hexagonal GaBaSi (P-6m2)
functional: r2SCAN
theoretical density: 4.869 g/cc
mean NN distance: 2.815 Å
average distance between Si and its 3 nearest neighbours: 2.444 Å
average distance between Ga and its 3 nearest neighbours: 2.444 Å

tetragonal TlBa₂SbO₆ (I4/m), external pressure of 8 GPa
functional: PET-OMAD-S (machine-learned potential)
atomic volume: 14.1 Å³/atom